DFT results

| Crystal | Space group | Case | Functional | Remark | Result |
|---|---|---|---|---|---|
| Sn2Ir2Cd | P-3m1 | ε_biax = +2% in the (0001) plane | r2SCAN meta-GGA | without LO-TO splitting | highest-frequency Γ mode without LO–TO splitting 200 cm-1 |
| IrNaCs2Cl6 | Fm-3m | - | MACE-MPA-0+D3(BJ) (machine-learned potential) | - | Hill-averaged shear modulus G_H 14.94 GPa; polycrystalline Young's modulus (Hill) 37.42 GPa; elastic stiffness constant C11 46.08 GPa; elastic stiffness constant C12 14.80 GPa; elastic stiffness constant C44 14.48 GPa; largest normal-mode wavenumber at the simulation cell's Brillouin-zone center 314.7 cm-1 |
| Ir2HfSc | Cmmm | - | MACE-MPA-0 (machine-learned potential) | doubtful: it relaxed to a cell whose proportions differ from the given one's by over 8% | lowest optical phonon frequency at Γ (imaginary shown as negative) 58.01 cm-1 |
| ThTlInF6 | P-6 | +1.5% biaxial strain in the (0001) plane | N12 | - | mean electronic dielectric constant ε_∞ 3.197; polarization-averaged long-wavelength refractive index 1.788 |